Computed values

Formula & Symmetry & System & Theory & Result & measured \\
\hline
RbGd2CuSe4 & Cmcm & - & r2SCAN meta-GGA & B$_0$ 48 GPa & - \\
Hf$_2$Ge & No. 140 & (312) slab & r²SCAN+rVV10 & work function φ 3.94 eV & - \\
Cs$_3$AuSn$_4$ & No. 59 & (120) slab & r2SCAN meta-GGA & surface energy 0.22 J/m2 & - \\
Ni$_2$FeO$_4$ & No. 227 & - & r²SCAN+U & B$_0$ 194 GPa & - \\
BaCeO3 & Pnma & - & r2SCAN meta-GGA & theoretical VBM–CBM gap 2.51 eV & optical gap = 3.1 eV (powder, onset of absorption edge, air-annealed, optical transmission) \\
Zn$_2$GeSe$_4$ & No. 121 & - & HSE06 hybrid DFT & theoretical minimum direct band gap 2.54 eV; theoretical fundamental gap including spin–orbit effects 2.40 eV & - \\
Mg2TeSe & R3m & interstitial Cl & r²SCAN+rVV10 & lattice volume expansion due to a single chlorine interstitial 16.7 Å3; net cell magnetic moment change ΔM for one added Cl atom 0.00 μB & - \\
Y$_2$Ta$_3$Si$_4$ & No. 62 & (010) slab, slab: large & RPBE & ΔE_O (RPBE) -1.586 eV & - \\
TaPd7 & C2/m & slab: large & r2SCAN meta-GGA & energy of oxygen adsorption with the regularized-restored SCAN (r²SCAN) functional -0.93 eV; CO adsorption energy (r2SCAN) -1.92 eV; ΔE(O*) − ΔE(CO*) computed with r2SCAN 0.985 eV & - \\
EuOI & No. 129 & - & r²SCAN+rVV10 & volumetric mass density 6.67 g cm⁻³; formation energy with respect to competing phases -83 meV atom⁻¹; E$_{coh}$ 4.77 eV/atom; density of states at the Fermi level 0.68 per eV per atom & - \\
Ni$_4$TiGeO$_8$ & No. 216 & start: r²SCAN & G0W0@r²SCAN & G₀W₀(r²SCAN) bandgap 3.76 eV; smallest same-spin direct gap from G0W0 on top of r²SCAN 3.76 eV; energy separation between spin-up and spin-down conduction band edges from one-shot GW on r2SCAN 0.00 eV; spin splitting ΔE$_{VBM}$ (G₀W₀/r²SCAN) 0.00 eV & - \\
ScRh$_2$Sn$_2$ & No. 59 & - & r2SCAN meta-GGA & volumetric mass density 8.48 g cm⁻³; formation energy with respect to competing phases 25 meV atom⁻¹; E$_{coh}$ 5.06 eV/atom; density of states at the Fermi level 0.31 per eV per atom & - \\
Pd$_5$SnSe$_2$ & No. 139 & - & r²SCAN+rVV10 & G 36 GPa; elastic modulus (E) 90 GPa & - \\
MgGeP$_2$ & No. 122 & - & optB86b-vdW & volumetric mass density 2.97 g cm⁻³; formation energy with respect to competing phases 21 meV atom⁻¹ & MgGeP2 (sphalerite, F-43m): density = 2.92 g/cm³ (298 K, X-ray) \\
MgZnGe & No. 62 & - & r2SCAN meta-GGA & heat of formation -0.14 eV/atom & - \\
Dy$_2$HfO$_5$ & No. 63 & - & r2SCAN meta-GGA & heat of formation -3.85 eV/atom & - \\
Ga$_4$SnSb$_2$Te & No. 115 & - & r²SCAN+rVV10 & heat of formation -0.13 eV/atom & - \\
η-Hf3N2 & R-3m & - & r2SCAN meta-GGA & V/N 13.9 Å³/atom & - \\
Zn$_3$Ta$_2$O$_8$ & No. 15 & - & r2SCAN meta-GGA & volumetric mass density 7.14 g cm⁻³; formation energy with respect to competing phases 0 meV atom⁻¹; E$_{coh}$ 5.72 eV/atom & - \\
GeSb$_2$Se$_4$ & No. 160 & - & r²SCAN+D4 & volumetric mass density 5.74 g cm⁻³; formation energy with respect to competing phases 44 meV atom⁻¹ & - \\
Sc$_2$ZrBC$_3$ & No. 123 & non-spin-polarized & r2SCAN meta-GGA & heat of formation -0.79 eV/atom & - \\
Zn$_2$SiTe$_4$ & No. 82 & - & HSE06 hybrid DFT & theoretical VBM–CBM gap 1.62 eV & - \\
SnZnAg₂TeS₃ & Cm, no. 8 & - & r²SCAN+rVV10 & heat of formation -0.39 eV/atom & - \\
Ag$_8$Al$_3$ & No. 12 & - & r2SCAN meta-GGA & G 25 GPa; elastic modulus (E) 69 GPa & - \\